Calculated properties

[PET-OMat-S (machine-learned potential)] (010)-oriented Mn₃ReO₆ surface in P2₁/c, #14, t_film = 7.8 Å (remark: not the ground state): γ_surf = 0.9 J/m2
[HSE12s] (100)-oriented RuNi₄Al₅ surface in C2/m, #12, t_film = 11.8 Å (remark: doubtful: it includes the strain energy of another functional's geometry): γ_surf = 2.0 J/m2
[r²SCAN] (100)-oriented Cd₄HgSSe₄ surface in Imm2, #44, t_film = 4.3 Å: γ_surf = 0.3 J/m2
[LDA] VRu2Ga in Fm-3m, (110) surface, 8.4 Å film (remark: doubtful: it includes the strain energy of another functional's geometry): γ_surf = 2.8 J/m2
[r²SCAN+SOC] (100)-oriented Tl₂ZnF₄ surface in I4/mmm, #139, t_film = 8.2 Å: γ_surf = 0.3 J/m2
[HSE06] (101)-oriented CaLaCo₄P₄ surface in P4/mmm, #123, t_film = 3.5 Å (remark: doubtful: it includes the strain energy of another functional's geometry): γ_surf = 1.1 J/m2
[PET-OMat-S+D3(BJ) (machine-learned potential)] (001)-oriented Ba₅Sb₄ surface in Cmce, #64, t_film = 13.5 Å: γ_surf = 0.5 J/m2
[HSE06] (110)-oriented CsUAgSe₃ surface in Cmcm, #63, t_film = 4.0 Å (remark: doubtful: it includes the strain energy of another functional's geometry): γ_surf = 0.5 J/m2